Calculated properties

According to HSE, the (10-10) AlCu2Hf surface (space group P63/mmc, No. 194) (7.2 Å slab) has a work function of 3.92 eV.

At the AM05 level, the (010) C3Mo2Ta2 surface (space group C2/m, No. 12) (7.7 Å slab) shows a work function of 3.54 eV.

According to HSE, the (001) BHf surface (space group Cmcm, No. 63) (6.4 Å slab) has a work function of 3.18 eV.

At the HSE level, the (100) In3Sr2 surface (space group Fdd2, No. 43) (11.3 Å slab) shows a work function of 3.06 eV.